Calculated properties

an extra Cu atom in amorphous MgAl2O4, charge +2, Fermi level at mid-gap, mean over cells' lowest sites by HSE06 on r2SCAN geometries (remark: not checked against measurements; a learned potential made the glass) → solution energy (against a free Cu atom) -1.09 eV
cation-codoped polar orthorhombic HfO2 containing In (12.5% of cation sites) and Ta (12.5% of cation sites), zero pressure, one Hf24In4Ta4O64 SQS by HSE06 on r2SCAN+rVV10 geometries (remark: not checked against measurements) → calculated band gap (counting any defect levels) 5.28 eV
amorphous Al2O3 with 7.2 OH per nm², reaction O-H* + Mo(PhEt)2 → O-Mo(PhEt)(PhEt·H)* (Mo(PhEt)2 = bis(ethylbenzene)molybdenum) at a full inhibitor layer of ethanol (bound by EtOH + OH* → C2H5O* + H2O; 5.4 per nm²), 1.11 nm² cell by optB88-vdW//r2SCAN+rVV10 (remark: not checked against measurements; a spectator ligand has slipped on or left its metal; one patch of a glass that a learned potential made; the slab has a lower form) → reaction energy (from the separated reactants to the adsorbed products) 2.14 eV
H-terminated Ge(100)-(2×1) (one H per dimer atom), etch step (*Ge)2(*GeH)GeH + H2O(g) → (*Ge)2(*GeH)Ge(OH) + H2(g) (H2O replacing H), 1.28 nm² surface cell by HSE06-D3(BJ)//r2SCAN+rVV10 (remark: r2SCAN+rVV10 missed its lab check on barriers) → activation barrier (from the adsorbed state) 1.96 eV, transition-state energy (relative to the separated reactants) 1.72 eV, reverse barrier (from the adsorbed products) 1.68 eV, overall barrier (largest rise from any state to a later one, desorption included) 1.96 eV
am-InGaZnO4, O atom (neighbours Ga at 1.93 Å (which has 5 O), Ga at 2.09 Å (5 O), In at 2.14 Å (5 O); H at 1.77 Å; 1.78 Å from the defect) at an O vacancy holding one H (charge 0; as H on metal; the missing O was bonded to 1 In, 1 Ga and 1 Zn; nearest metals Ga at 1.6 Å, In at 1.8 Å, Ga at 2.6 Å, Ga at 3.5 Å and Ga at 3.6 Å) by HSE06 on r2SCAN geometries (remark: not checked against measurements; a learned potential made the glass; the structure isn't a minimum in HSE06; this form is never the stable one in HSE06) → isotropic ¹⁷O hyperfine coupling -31.7 MHz, principal ¹⁷O hyperfine value (smallest in size) -22.2 MHz, principal ¹⁷O hyperfine value (middle in size) -22.4 MHz, principal ¹⁷O hyperfine value (largest in size) -50.4 MHz
amorphous In-Zn-O with In:Zn = 2:1, O atom (bonded to 4 In; to 3 In without the defect; 3.40 Å from the defect) at interstitial H (charge -1; as a hydroxyl; nearest metals Zn at 2.3 Å, Zn at 2.5 Å, In at 2.7 Å, In at 2.9 Å and In at 2.9 Å) by HSE06 on r2SCAN geometries (remark: such values missed their lab check; a learned potential made the glass; it may ionize in a larger cell; metals trap two of the electrons, and in HSE06 such forms are almost never as stable as charge +1; includes a lasting rearrangement of the glass) → quadrupole coupling C_Q of ¹⁷O 4.06 MHz
the reaction Ti(N(CH3)2)3(Cp)* + H* → Ti(N(CH3)2)2(Cp)* + HN(CH3)2* on Al-terminated γ-TiAl(110) by RPBE//rev-vdW-DF2 (remark: only an estimate, as no saddle converged) → activation barrier from the separately adsorbed reactants 1.79 eV
stack of two oppositely oriented SnS2 monolayers halfway between the AbC AcB and AbC BaC arrangements, anion sites in capitals, lowest plane first, at a biaxial strain of +2% by DFT-LDA (remark: not checked against measurements) → energy relative to AbC AcB stacking 26.38 meV per unit cell, interlayer spacing between the facing atomic planes 2.898 Å
a-SiO2 with a surface OH coverage of 4.1 per nm², reaction O-[C5H13O2Si]* + Hf(OtBu)4 → O-Hf(OtBu)3* + [C5H13O2Si]OtBu (Hf(OtBu)4 = tetrakis(tert-butoxo)hafnium) at a full inhibitor layer of trimethoxy(propyl)silane (bound by Si(nPr)(OMe)3 + H* → SiC5H13O2* + CH4O; 2.8 per nm²), A = 1.45 nm², P = 10 Pa by transition-state theory on ωB97M-V//r2SCAN+rVV10 (remark: not checked against measurements; from a constrained structure, not a true saddle; one patch of a glass that a learned potential made; the final products' energy is unknown; the slab has a lower form; with estimated vibrations) → log10 of the net rate per site in s⁻¹, ignoring competing reactions (150 °C) -54.3, log10 of the net rate per site in s⁻¹, ignoring competing reactions (250 °C) -45.6, log10 of the net rate per site in s⁻¹, ignoring competing reactions (350 °C) -39.6
monoclinic HfO2 (space group P21/c), interstitial Rh, net spin 0 μB at charge +3 and 1 μB at charge +2 by r2SCAN meta-GGA (remark: a lower electronic state was found; the host also self-traps holes; such barriers missed their lab check, and real ones can be far lower) → classical capture barrier from the configuration-coordinate curves (hole capture at charge +2) 0.14 eV, Marcus capture barrier (hole capture at charge +2) 0.15 eV
P in fcc Rh (at the Σ5 (001) twist GB), interstitial solute, 1.38×10¹⁴ atoms/cm² by LAK + Landauer transport (remark: the same calculation in r2SCAN missed its lab check on pure metals' clean boundaries; the solute changed the boundary's structure; the functionals differ widely on the added resistance; may not be converged) → specific resistance added to the clean boundary's 0.032 fΩ m², specific resistance 0.407 fΩ m², mean electron reflection probability 49.4 %, Landauer conductance per area 1.213 ×10¹⁵ S/m²
Ti(cyclo[CCHCHCHCH])Cl3 adsorbed on N/Ti-terminated TiN(100) by RPBE//rev-vdW-DF2 (remark: the same calculation in rev-vdW-DF2 missed its lab check) → formation energy (against Ti(s), CH4(g), HCl(g) and H2(g)) 1.68 eV
a-Si3N4 with 4.3 NH2/nm² and 4.3 NH/nm², reaction [CHO2]* + HfCl4 → Cl* + [CHO2]HfCl3 at a full inhibitor layer of HCOOH (bound by HCOOH + NH2* → CHO2* + NH3; 4.3 per nm²), less one molecule per cell,, 1.16 nm² supercell by r2SCAN+rVV10 (remark: not checked against measurements; its edge-sharing tetrahedra may be unusually reactive; one patch of a glass that a learned potential made; the slab has a lower form) → reaction energy (from the separated reactants to the adsorbed products) -0.84 eV, reaction energy (from the separated reactants to the separated products) 0.28 eV
gaseous SnH2Et, name: ethyldihydridotin by PBE0-D3(BJ)//ωB97X-D3(BJ) (remark: not checked against measurements) → vertical ionization energy 7.74 eV, adiabatic ionization energy 6.99 eV, vertical electron affinity 1.08 eV, adiabatic electron affinity 1.68 eV, anion vertical detachment energy 2.06 eV
BiMe3 adsorbed on bare Cu(111), molecular adsorption, coverage 1.14 nm⁻² by r2SCAN+rVV10 → shortest bond from adsorbate Bi to surface Cu 2.82 Å
Mo(110) (clean surface), bis(ethylcyclopentadienyl)ruthenium adsorbed on a full inhibitor layer of butylphosphonic acid (bound by BuPO3H2 → PC4H10O3* + ½ H2; 5.9 per nm²), 1.54 nm² supercell by optB88-vdW//r2SCAN+rVV10 (remark: not checked against measurements) → molecular adsorption energy (negative if bound) -0.69 eV
amorphous In-Ga-Zn-O (In:Ga:Zn = 3:2:1), O atom (bonded to 2 In and 1 Ga; 2.83 Å from the defect) at an O vacancy holding one H (charge +1; as H on metal; the missing O was bonded to 3 In and 1 Ga; nearest metals In at 1.9 Å, In at 2.2 Å, In at 2.6 Å, Ga at 2.7 Å and In at 3.8 Å) by LAK on r2SCAN geometries (remark: such values missed their lab check; a learned potential made the glass) → quadrupole coupling C_Q of ¹⁷O 4.93 MHz
AlCl3 on Si(111) whose top Si atoms each carry one CH3, molecular adsorption, coverage 0.87 nm⁻² by HSE06-D3//r2SCAN+rVV10 (remark: not checked against measurements) → adsorption energy (against half a free Al2Cl6 molecule) 0.04 eV
HfN (space group Fm-3m), titanium impurity atoms dissolved, element-rich limits at μ_i = μ_i(pure element) or where a vacancy formation energy reaches zero, other compounds neglected by r2SCAN meta-GGA (remark: this method missed its lab check) → equilibrium activation energy of diffusion by Hf vacancies, from its most stable site (Hf-rich) 5.00 eV, equilibrium activation energy of diffusion by Hf vacancies, from its most stable site (N-rich) 4.12 eV
titanium-doped HfO2 in the polar Pca2_1 phase, Ti on 12.5% of cation sites, (111) film, biaxial strain ε = +2%, one quasi-random cation arrangement in a Hf28Ti4O64 cell by DFT (PBEsol) (remark: not checked against measurements) → mean static permittivity (at fixed strain) 35.7, static permittivity normal to the film (at fixed strain) 33.8, mean optical permittivity 5.38, static permittivity along the long axis a (at fixed strain) 26.1, static permittivity along b (at fixed strain) 37.9, static permittivity along the polar axis c (at fixed strain) 43.0
amorphous In-Ga oxide (In:Ga = 3:1), random O atom, defect-free by r2SCAN with a full core hole (remark: such values missed their lab check; a learned potential made the glass) → onset of the O K-edge absorption (where the cross-section reaches 0.25 Mb, with 1 eV broadening, calibrated to ZnO's measured peak, mean over 32 sites) 531.88 eV, onset of the O K-edge absorption (where the cross-section reaches 0.25 Mb, with 1 eV broadening, calibrated to ZnO's measured peak, lowest of 32 sites) 531.11 eV, onset of the O K-edge absorption (where the cross-section reaches 0.25 Mb, with 1 eV broadening, calibrated to ZnO's measured peak, highest of 32 sites) 532.64 eV, scatter (1σ) of the onset of the O K-edge absorption (over 32 sites) 0.39 eV, onset of the O K-edge absorption (where the cross-section reaches 0.25 Mb, with 1 eV broadening, calibrated to ZnO's measured peak, mean over the 8 sites where it's bonded to 2 In and 1 Ga) 531.78 eV, onset of the O K-edge absorption (where the cross-section reaches 0.25 Mb, with 1 eV broadening, calibrated to ZnO's measured peak, mean over the 6 sites where it's bonded to 3 In) 531.44 eV
4-atom Ir nanocluster on a single-layer 1T-PtSe2 nanosheet by r2SCAN+rVV10 (remark: this method missed its lab check; reactions weren't searched for, so a lower one may exist) → energy of a form that breaks surface bonds, relative to the lowest intact form -3.95 eV
Ni3Si (space group Pm-3m), migration of a lattice Si atom into a neighboring V_Si site, jump vector (1, 0, 0) in fractional coordinates, jump length 3.46 Å by r2SCAN meta-GGA (remark: not checked against measurements; not relaxed in its magnetic state) → energy barrier 2.98 eV
free-standing ZrO2 slab (parent phase: polar orthorhombic Pca21, orientation: (001), cation layers: 8), polar direction [001], H2O taken up on top and bottom (2 each per 27 Å² cell), faces identified by the polarization of the freshly cut slab by r2SCAN+rVV10 (remark: not checked against measurements; the film left that phase as it relaxed, and what it became depends on the search) → change from the bulk in the spacing between cation layers 1 and 2 (counted from the polarization's positive face) 9.0 %, change from the bulk in the spacing between cation layers 2 and 3 (counted from the polarization's positive face) -7.2 %, change from the bulk in the spacing between cation layers 3 and 4 (counted from the polarization's positive face) 11.1 %, change from the bulk in the spacing between cation layers 4 and 5 (counted from the polarization's positive face) -8.1 %, change from the bulk in the spacing between cation layers 5 and 6 (counted from the polarization's positive face) 11.4 %, change from the bulk in the spacing between cation layers 6 and 7 (counted from the polarization's positive face) -8.3 %
unsupported (111) nanosheet comprising 5 cationic layers of orthorhombic Pbcn-Hf0.5Zr0.5O2, indexing cell: 4.9 × 5.7 × 5.2 Å, cation order: alternating Hf/Zr planes, biaxial strain: +3%, adsorbates: none by r2SCAN+rVV10 (remark: not checked against measurements; it may have no barrier to the lower form; only metastable) → spacing between cation layers 1 and 2 (counted from the polarization's positive face) 2.969 Å, spacing between cation layers 2 and 3 (counted from the polarization's positive face) 2.966 Å, spacing between cation layers 3 and 4 (counted from the polarization's positive face) 2.971 Å, spacing between cation layers 4 and 5 (counted from the polarization's positive face) 2.968 Å
GaF3(01-12) at its sixfold site, reaction Ga* + 3 F* + HCl(g) → Ga vacancy + GaF2Cl(g) + HF(g) at a top Ga atom (originally bonded to 6 F), 2.01 nm² cell by rev-vdW-DF2//r2SCAN+rVV10 (remark: r2SCAN+rVV10 missed its lab check on which materials etch) → overall reaction energy per atom removed 3.22 eV
defect complex of an oxygen vacancy and an added fluorine atom near the a-HfO2/a-InGa3Zn2O8 heterointerface, within non-crystalline InGa3Zn2O8, 1.4 Å from interface no. 1 by r2SCAN meta-GGA (remark: one site in one model; includes a wider rearrangement of the stack; a lower structure may be missing; not checked against measurements) → binding energy (positive if bound) relative to a free F atom (Fermi level at the VBM of amorphous InGa3Zn2O8) 2.25 eV, binding energy (positive if bound) relative to a free F atom (Fermi level at mid-gap of amorphous InGa3Zn2O8) 3.11 eV, binding energy (positive if bound) relative to a free F atom (Fermi level at the CBM of amorphous InGa3Zn2O8) 3.96 eV
WC (space group P-6m2), interstitial H diffusion by r2SCAN meta-GGA (remark: not checked against measurements) → migration barrier for diffusion in three dimensions (without zero-point energy) 1.42 eV, migration barrier for diffusion in three dimensions (with zero-point energy) 1.44 eV
CH2C* decomposition to CHC* + H* on the Si termination of C49-TiSi2(021) in the a < c < b cell setting by rev-vdW-DF2 (remark: not checked against measurements) → reaction energy (each species adsorbed separately) 0.01 eV
bare NiSi(010), in the setting Pnma, whose b is the shortest axis, etch step CHF3(g) → CHF2 (on 1 Si) + F (on 1 Si) (CHF3 breaking its C-F bond), 1.13 nm² cell by RPBE//r2SCAN+rVV10 (remark: not checked against measurements; a structure isn't fully relaxed; the surface is metastable, as it has a lower form) → activation barrier (from the adsorbed state) 0.99 eV, transition-state energy (relative to the separated reactants) 1.15 eV, reverse barrier 2.76 eV, overall barrier (largest rise from any state to a later one) 1.15 eV
the gas-phase dissociative ionization e⁻ + GeH3(CF3) → GeH2(CF3) + H⁺ + 2 e⁻ by CCSD(T)//ωB97X-D3(BJ) (remark: not checked against measurements) → thermochemical threshold energy at 0 K 17.26 eV
gas-phase dissociation MoCp(allyl)(CO)2 → MoCp(allyl)(CO) + CO by r2SCAN-D4//ωB97X-D3(BJ) (remark: not checked against measurements; a ground state's spin is unsure) → bond dissociation energy at 0 K 2.33 eV